First-principles data

r2SCAN+U gives Sr₄MnF₁₀ (I4/m) a mean Bader charge (Sr) of 1.72 e, a mean Bader charge (Mn) of 1.69 e and a mean Bader charge (F) of -0.85 e.

DFT (r2SCAN) gives Fe₅Ga (Cmmm) a mean Bader charge (Fe) of 0.03 e and a mean Bader charge (Ga) of -0.14 e.

DFT (r2SCAN) gives Pd₆PtCu₂ (P4₂/mnm) a mean Bader charge (Pd) of -0.06 e, a mean Bader charge (Pt) of -0.31 e and a mean Bader charge (Cu) of 0.33 e.

r2SCAN+U gives RbPb₂NpI₈ (P2/m) a mean Bader charge (Rb) of 0.83 e, a mean Bader charge (Pb) of 1.06 e, a mean Bader charge (Np) of 1.86 e and a mean Bader charge (I) of -0.60 e.

DFT (r2SCAN) gives Sc₃FeGa₃Ge₂ (P6̄2m) a mean Bader charge (Sc) of 1.52 e, a mean Bader charge (Fe) of -0.76 e, a mean Bader charge (Ga) of -0.24 e and a mean Bader charge (Ge) of -1.54 e.

DFT (r2SCAN) gives Y2MgSn9 (P4/mmm) a mean Bader charge (Y) of 1.55 e, a mean Bader charge (Mg) of 1.45 e and a mean Bader charge (Sn) of -0.51 e.

DFT (r2SCAN) predicts that CdSnO3 (Pnma) has a mean Bader charge (Cd) of 1.33 e, a mean Bader charge (Sn) of 2.59 e and a mean Bader charge (O) of -1.30 e.

DFT (r2SCAN) gives Zr₃Pd₄Sb₄ (Pm) a mean Bader charge (Zr) of 1.56 e, a mean Bader charge (Pd) of -0.67 e and a mean Bader charge (Sb) of -0.49 e.

DFT (r2SCAN) predicts that Sr₂AgIn (Fm3̄m) has a mean Bader charge (Sr) of 1.29 e, a mean Bader charge (Ag) of -1.15 e and a mean Bader charge (In) of -1.43 e.

DFT (r2SCAN) gives RbMg(CO₃)₂ (C2/c) a mean Bader charge (Rb) of 0.89 e, a mean Bader charge (Mg) of 1.80 e, a mean Bader charge (C) of 2.42 e and a mean Bader charge (O) of -1.26 e.

r2SCAN+rVV10 predicts that BaCu (R3̄m) has a mean Bader charge (Ba) of 0.74 e and a mean Bader charge (Cu) of -0.74 e.

r2SCAN+rVV10 gives Y₈BiSb₅ (I4̄) a mean Bader charge (Y) of 1.48 e, a mean Bader charge (Bi) of -1.87 e and a mean Bader charge (Sb) of -2.00 e.

DFT (r2SCAN) gives ScMgAu₂Al₂ (P3̄m1) a mean Bader charge (Sc) of 1.55 e, a mean Bader charge (Mg) of 1.61 e, a mean Bader charge (Au) of -2.93 e and a mean Bader charge (Al) of 1.35 e.

r2SCAN+rVV10 predicts that Sr2Ni (Pnma) has a mean Bader charge (Sr) of 0.72 e and a mean Bader charge (Ni) of -1.45 e.

r2SCAN+U predicts that Fe₇O₈ (P1̄) has a mean Bader charge (Fe) of 1.57 e and a mean Bader charge (O) of -1.37 e.

DFT (r2SCAN) predicts that NiRh2Sn4 (R-3m) has a mean Bader charge (Ni) of -0.32 e, a mean Bader charge (Rh) of -0.86 e and a mean Bader charge (Sn) of 0.51 e.

r2SCAN+rVV10 predicts that Ca₂GeBr₆ (P3̄1m) has a mean Bader charge (Ca) of 1.55 e, a mean Bader charge (Ge) of 1.01 e and a mean Bader charge (Br) of -0.69 e.

DFT (r2SCAN) predicts that BaZnF4 (Cmc21) has a mean Bader charge (Ba) of 1.74 e, a mean Bader charge (Zn) of 1.50 e and a mean Bader charge (F) of -0.81 e.

DFT (r2SCAN) predicts that AcScIrO₆ (P312) has a mean Bader charge (Sc) of 2.10 e, a mean Bader charge (Ac) of 2.41 e, a mean Bader charge (Ir) of 2.30 e and a mean Bader charge (O) of -1.14 e.

r2SCAN+rVV10 gives KTl₂OsCl₈ (P2/m) a mean Bader charge (K) of 0.88 e, a mean Bader charge (Tl) of 0.79 e, a mean Bader charge (Os) of 1.63 e and a mean Bader charge (Cl) of -0.51 e.

r2SCAN+rVV10 predicts that RbGaTe₂ (I4/mcm) has a mean Bader charge (Rb) of 0.78 e, a mean Bader charge (Ga) of 0.72 e and a mean Bader charge (Te) of -0.75 e.

DFT (r2SCAN) gives ScFe₄B₂ (Cmmm) a mean Bader charge (Sc) of 1.61 e, a mean Bader charge (Fe) of 0.04 e and a mean Bader charge (B) of -0.88 e.

DFT (r2SCAN) predicts that V2RhC (R3m) has a mean Bader charge (V) of 1.30 e, a mean Bader charge (Rh) of -0.84 e and a mean Bader charge (C) of -1.76 e.

r2SCAN+rVV10 predicts that NaLiOsBr₆ (P3̄1c) has a mean Bader charge (Na) of 0.87 e, a mean Bader charge (Li) of 0.90 e, a mean Bader charge (Os) of 1.16 e and a mean Bader charge (Br) of -0.49 e.

r2SCAN+rVV10 predicts that Rb₂InBr₃ (C2/c) has a mean Bader charge (Rb) of 0.84 e, a mean Bader charge (In) of 0.68 e and a mean Bader charge (Br) of -0.79 e.

r2SCAN+rVV10 gives TlCu2BrCl2 (P21/m) a mean Bader charge (Tl) of 0.76 e, a mean Bader charge (Cu) of 0.53 e, a mean Bader charge (Br) of -0.50 e and a mean Bader charge (Cl) of -0.66 e.

r2SCAN+U+rVV10 predicts that Tl₂CuCrBr₆ (Fm3̄m) has a mean Bader charge (Tl) of 0.75 e, a mean Bader charge (Cu) of 0.71 e, a mean Bader charge (Cr) of 1.43 e and a mean Bader charge (Br) of -0.61 e.

DFT (r2SCAN) predicts that SrLa₄Si₃O₁₃ (P6₃) has a mean Bader charge (Sr) of 1.65 e, a mean Bader charge (La) of 2.23 e, a mean Bader charge (Si) of 3.30 e and a mean Bader charge (O) of -1.57 e.

r2SCAN+rVV10 predicts that Ba2CeThP4 (P2/m) has a mean Bader charge (Ba) of 1.33 e, a mean Bader charge (Ce) of 1.74 e, a mean Bader charge (Th) of 2.09 e and a mean Bader charge (P) of -1.62 e.

DFT (r2SCAN) predicts that Ag₁₀Si₄O₁₃ (P1̄) has a mean Bader charge (Ag) of 0.62 e, a mean Bader charge (Si) of 3.31 e and a mean Bader charge (O) of -1.50 e.

DFT (r2SCAN) gives K₂PdS₈O₂₆ (P1̄) a mean Bader charge (K) of 0.93 e, a mean Bader charge (Pd) of 1.08 e, a mean Bader charge (S) of 3.90 e and a mean Bader charge (O) of -1.31 e.

DFT (r2SCAN) predicts that K₃Tl₃ZnF₈ (R3̄m) has a mean Bader charge (K) of 0.88 e, a mean Bader charge (Tl) of 0.83 e, a mean Bader charge (Zn) of 1.49 e and a mean Bader charge (F) of -0.83 e.